Simulation summary

When the V_Si–F_i complex in diamond cubic elemental silicon [Fd-3m] (charge -1, spin 1, about C3v symmetry, nucleus: Si with 4 Si at 2.36 to 2.37 Å, 3.91 Å from the atom with the most spin, mean of 6 alike) is calculated with DD-PBE0 on HSE06 geometries, the Voronoi atomic spin population ρ is 0.027 electrons.